Computed values

non-crystalline HfO2 with 6.7 surface OH groups per square nanometer, reaction O-H* + AlMe2(OiPr) → O-AlMe2* + iPrOH (AlMe2(OiPr) = isopropoxodimethylaluminium), surface cell area 1.19 nm², p = 10 Pa
functional: transition-state theory on rev-vdW-DF2//r2SCAN+rVV10
remark: this method missed its lab check on sticking probabilities; includes a rearrangement of the surface; one patch of a glass that a learned potential made
log10 of net reaction events per site per second at 150 °C, disregarding competing reactions: 4.4
log10 of net reaction events per site per second at 250 °C, disregarding competing reactions: 4.3
log10 of net reaction events per site per second at 350 °C, disregarding competing reactions: 4.3
log10 of net reaction events per site per second at 450 °C, disregarding competing reactions: 4.3

otherwise Br-terminated Si(001)-(2×1), reaction AsH3(g) → AsH2* + H* (dissociative adsorption) at the two atoms of one dimer (bare Si and bare Si), 2.36 nm² supercell
functional: transition-state theory on HSE06-D3(BJ)//r2SCAN+rVV10 with a ωB97M-V cluster correction
remark: r2SCAN+rVV10 missed its lab check on barriers
base-10 logarithm of the per-site rate (s⁻¹, per free site) of barrier crossing from the gas at 1 Torr and 600 °C: 4.5
base-10 logarithm of the per-site rate (s⁻¹, per free site) of barrier crossing from the gas at 1 Torr and 800 °C: 4.2
base-10 logarithm of the per-site rate (s⁻¹, per free site) of barrier crossing from the gas at 1 Torr and 1000 °C: 3.9
log k (base 10, s⁻¹) referenced to the adsorbed state, T = 400 °C: 7.2
log k (base 10, s⁻¹) referenced to the adsorbed state, T = 600 °C: 8.4
log k (base 10, s⁻¹) referenced to the adsorbed state, T = 800 °C: 9.2